Calculated properties

Task: estimate the r2SCAN+rVV10//rev-vdW-DF2 result for *CF2C(O)O → *CFC(O)O + *F over Cu(111) (remark: not checked against measurements).
Answer: reaction energy E_rxn, non-interacting separate adsorbates -0.02 eV